Relaxed structures from a DFT study of the aqueous cleavage of the Si-Si bond of SiH(OSiH3)(SiH3)-SiH3 (a cluster model of silicon's native oxide) by NH2O⁻; 3 further explicit waters

They can include metastable forms and fragments. Learned potentials proposed many of the starting structures.

The reactants' complex (18 H, 1 N, 5 O and 4 Si atoms, charge -1, singlet), relaxed in B3LYP-D4 in a continuum of water:
28
pbc="F F F"
Si 1.467 4.128 1.01
O 0.335 3.135 0.357
Si -0.175 1.529 0.389
Si -0.736 1.002 2.603
Si 1.578 0.234 -0.48
O -1.223 -0.929 0.349
N -0.746 -2.192 0.805
O -0.218 -2.39 -3.419
O -2.009 -1.246 -1.986
O 0.003 -4.064 -1.167
H 0.8 5.195 1.794
H 2.375 3.363 1.904
H 2.265 4.749 -0.076
H -1.361 1.532 -0.5
H -0.092 -0.259 3.055
H -2.206 0.871 2.786
H -0.272 2.083 3.523
H 1.892 -0.932 0.386
H 2.818 1.058 -0.573
H 1.276 -0.27 -1.846
H 0.129 -2.001 1.304
H -1.404 -2.508 1.525
H 0.561 -1.815 -3.419
H -0.93 -1.873 -2.88
H -2.265 -0.37 -2.307
H -1.551 -1.072 -0.662
H -0.015 -3.543 -2.001
H -0.298 -3.414 -0.476

The products' complex (18 H, 1 N, 5 O and 4 Si atoms, charge -1, singlet), relaxed in B3LYP-D4 in a continuum of water:
28
pbc="F F F"
Si 1.157 1.149 -3.012
O 0.77 1.259 -1.438
Si -0.412 0.403 -0.392
Si -1.581 2.442 -0.193
Si 2.43 -2.636 -0.828
O -1.647 -0.394 0.678
N -1.52 -1.81 0.872
O 0.813 0.008 0.73
O -2.419 0.49 3.062
O 0.374 0.805 3.358
H 0.112 1.753 -3.888
H 2.431 1.875 -3.261
H 1.336 -0.263 -3.454
H -0.688 -0.625 -1.448
H -2.012 2.914 -1.544
H -2.805 2.47 0.66
H -0.68 3.51 0.336
H 1.083 -2.697 -1.439
H 3.034 -1.304 -1.068
H 3.292 -3.678 -1.444
H -1.555 -2.229 -0.065
H -0.563 -1.973 1.202
H 1.684 0.3 0.426
H -2.18 0.158 2.148
H 0.577 0.52 2.438
H -2.764 -0.284 3.529
H 2.333 -2.89 0.63
H -0.603 0.728 3.403

An intermediate (18 H, 1 N, 5 O and 4 Si atoms, charge -1, singlet), relaxed in B3LYP-D4 in a continuum of water:
28
pbc="F F F"
Si -4.054 -0.466 0.767
O -2.512 -0.951 0.939
Si -0.966 -0.292 0.256
Si -0.122 -0.248 2.453
Si -0.73 -2.25 -1.03
O 0.674 0.449 -0.342
N 0.726 0.875 -1.699
O 2.892 -1.059 0.027
O 2.122 2.517 0.765
O 3.085 2.284 -1.956
H -4.502 -0.508 -0.655
H -4.258 0.932 1.245
H -4.947 -1.357 1.555
H -1.653 0.88 -0.382
H 1.296 0.172 2.638
H -0.949 0.666 3.296
H -0.248 -1.602 3.069
H -0.542 -3.419 -0.121
H 0.42 -2.273 -1.984
H -1.955 -2.545 -1.832
H 0.616 0.042 -2.292
H -0.11 1.45 -1.866
H 3.418 -0.591 0.692
H 2.083 -0.497 -0.087
H 1.534 1.768 0.504
H 2.641 2.652 -0.052
H 2.241 1.739 -1.938
H 3.802 1.633 -1.972

An intermediate (18 H, 1 N, 5 O and 4 Si atoms, charge -1, singlet), relaxed in B3LYP-D4 in a continuum of water:
28
pbc="F F F"
Si 0.061 -1.658 1.953
O -0.524 -0.49 0.954
Si -0.665 1.135 0.76
Si -0.038 1.892 -1.364
Si 2.67 1.272 1.109
O -2.307 1.487 0.977
N -3.167 0.843 0.019
O -0.074 -2.395 -1.845
O -2.375 -0.845 -2.17
O 2.287 -1.164 -1.188
H 0.184 -1.13 3.335
H 1.381 -2.138 1.491
H -0.901 -2.787 1.939
H -0.114 1.886 1.909
H 0.841 3.082 -1.222
H -1.244 2.341 -2.124
H 0.645 0.867 -2.185
H 2.567 2.781 1.295
H 4.193 1.192 1
H 2.565 0.881 2.58
H -3.736 1.599 -0.374
H -3.808 0.276 0.583
H -0.183 -3.137 -1.233
H 0.764 -1.95 -1.564
H -1.559 -1.35 -1.962
H -2.561 -0.283 -1.381
H 2.864 -1.806 -0.746
H 2.231 -0.403 -0.544

An intermediate (18 H, 1 N, 5 O and 4 Si atoms, charge -1, singlet), relaxed in B3LYP-D4 in a continuum of water:
28
pbc="F F F"
Si 1.712 2.697 2.743
O 2.128 1.427 1.825
Si 1.333 0.006 0.983
Si 0.405 1.494 -0.589
Si 0.038 -0.658 2.839
O -2.802 -0.879 -2.878
N -1.657 -0.841 -3.731
O 0.578 -1.452 0.026
O 0.889 -1.564 -2.692
O -2.013 -1.729 -0.439
H 0.249 2.738 3.03
H 2.418 2.665 4.056
H 2.07 3.983 2.081
H 2.681 -0.6 0.788
H 1.455 1.983 -1.533
H -0.104 2.714 0.107
H -0.715 0.987 -1.427
H 0.347 0.031 4.127
H 0.176 -2.124 3.098
H -1.417 -0.433 2.583
H -1.6 0.122 -4.078
H -1.898 -1.416 -4.544
H 0.907 -2.307 0.343
H -0.012 -1.322 -3.027
H 0.807 -1.519 -1.707
H -2.462 -1.177 -1.993
H -1.037 -1.605 -0.237
H -2.476 -1.22 0.244

A reactant or product on its own (9 H, 1 N, 2 O and 3 Si atoms, singlet), relaxed in B3LYP-D4 in a continuum of water:
15
pbc="F F F"
N -1.418 0.621 1.256
O -0.249 1.479 1.242
Si 0.944 0.747 0.324
Si 1.352 -1.429 1.106
O 0.494 0.694 -1.255
Si -0.683 0.171 -2.288
H -1.623 0.482 2.25
H -2.174 1.208 0.891
H 2.08 1.686 0.443
H 2.745 -1.838 0.778
H 1.182 -1.483 2.582
H 0.42 -2.4 0.476
H -0.165 0.319 -3.667
H -1.903 0.995 -2.118
H -1.002 -1.252 -2.02
